DFT results

r2SCAN run on Y2CdGe2 [P4/mbm], (110) surface finished: γ_surf = 1.21 J/m²